DFT results

## Zn6S5Se in P3m1, neutral S monovacancy (site 3 of 5), 36-atom cell, from the pure elements
PBEsol results
E_f: 3.67 eV

## MoWSe3Te in Pmn21, two-dimensional crystal, 1 layer
r²SCAN+rVV10 results
remark: doubtful
ionization potential: 5.49 eV

## tetragonal rutile tin dioxide, neutral O monovacancy, 24-atom cell
PBE0@PBE results
theoretical largest Eg near the Fermi energy: 2.223 eV
theoretical energy gap between occupied and unoccupied states: 2.223 eV
experiment: undoped SnO2 (P42/mnm): band gap 3.5 eV (approximate)

## Hg2MgN2 in P-3m1, neutral Hg monovacancy, 35-atom cell
PBE results
average DOS within approximately ±0.4 eV of the Fermi level: 0.505 states/eV per atom

## SnSSe in P-3m1
MACE-MPA-0+D3(BJ) (machine-learned potential) results
volume per atom: 24.0 Å³/atom

## TiCoF6 in Fm-3m, neutral F monovacancy, 32-atom cell, from the pure elements
r²SCAN+rVV10 results
remark: not the ground state; doubtful: it includes the strain energy of another functional's geometry
E_f: 3.76 eV

## PdPtGeSi in Pmn21, (100) surface plane, 3.6 Å film
PBEsol results
surface energy per unit area: 1.22 J/m²

## CoF2 in P42/mnm, (100) surface, 11.5 Å film
PBEsol results
average distance from each atom to its closest neighbor: 1.964 Å
film thickness (nucleus to nucleus): 11.25 Å
minimum atomic pair distance r_min: 1.939 Å

## Pd2ThSi2 in I4/mmm, (100) surface plane, 10.4 Å film
PBEsol results
vacuum work function: 4.19 eV

## HgZnO2 in R3m, N substituting for O (4-fold site), 7.14% N
PBEsol results
remark: doubtful
total spin moment per cell: 0.464 μB
maximum site-projected spin moment: 0.070 μB

## Na3I2Br in P-6m2, (11-20) surface plane, 8.6 Å film
LDA results
ionization potential: 6.38 eV

## orthorhombic zinc monoantimonide in Pbca, (010) surface plane, 11.5 Å film
PBEsol results
ionization potential: 4.39 eV

## AlSc2N3 in P4/nmm, Sn atom occupying an Al lattice site, 1 in 8
PBE results
length of lattice vector a: 3.144 Å
lattice parameter c: 13.04 Å
mean distance between the dopant and its 6 nearest neighbours: 2.218 Å
per-atom volume change ΔV/V0: 1.164 %

## Hg2STe in R3m, Sb atom occupying a Te lattice site, 1 in 7
PBE results
average DOS within approximately ±0.4 eV of the Fermi level: 0.168 states/eV per atom

## zircon-type ZrSiO4, (110) surface plane, 7.0 Å film
PBE0@PBE results
theoretical smallest direct gap: 6.955 eV

## Si2CGe in P-4m2
PBEsol results
average DOS within approximately ±0.2 eV of the Fermi level: 0.131 states/eV per atom

## 1T-platinum diselenide
LDA results
average DOS within approximately ±0.2 eV of the Fermi level: 0.252 states/eV per atom
average vF: 4.860 10⁵ m/s

## GaAg2Sr in R-3m, Ca atom occupying a Sr lattice site, 25% Ca
MS2 results
average DOS within approximately ±0.4 eV of the Fermi level: 0.464 states/eV per atom

## SnSi3 in P3m1
PBEsol results
length of lattice vector a: 4.015 Å
lattice parameter c: 6.672 Å
ρ: 3.619 g/cm^3
average distance from each atom to its closest neighbor: 2.418 Å
mean nearest-neighbour (NN) distance of silicon for a coordination number of 4: 2.454 Å

## ZnScSi in P-6m2, Ti atom occupying a Sc lattice site, 8.33% Ti
LDA results
average DOS within approximately ±0.4 eV of the Fermi level: 0.424 states/eV per atom

## TlIn in R-3m, (10-10) surface, 6.0 Å film
PBE results
surface energy per unit area: 0.25 J/m²

## Sn2Si3C4Ge in Cm
r²SCAN+SOC results
average DOS within approximately ±0.4 eV of the Fermi level: 0.095 states/eV per atom

## Ti4PtAl7 in Pmmm
RPBE results
average DOS within approximately ±0.4 eV of the Fermi level: 0.567 states/eV per atom

## fcc indium
LDA results
length of lattice vector a: 4.616 Å